First-principles data

## Al7 Ni1 [P1̄, no. 2], neutral aluminum-on-nickel antisite (AlNi), supercell of 32 atoms, under nickel-rich conditions
PBEsol results
defect formation energy: 0.96 eV

## Ag1 Al1 O8 W2 [P2/c, no. 13]
r2SCAN results
mean nearest-neighbour (NN) distance of aluminum for a coordination number of 6: 1.927 Å

## Bi1 In1 Mn1 Te4 [R3m, no. 160], nanosheet, layer count 1
PBE+D3(BJ) results
average DOS within approximately ±0.2 eV of the Fermi level: 0.262 states/eV per atom
degree of spin polarisation around EF: 28.50 %
maximum atom-resolved spin moment: 4.118 μB

## O5 Ti1 W1 [Pmn2₁, no. 31]
PBE results
remark: doubtful: it includes the strain energy of another functional's geometry
heat of formation: -2.49 eV atom⁻¹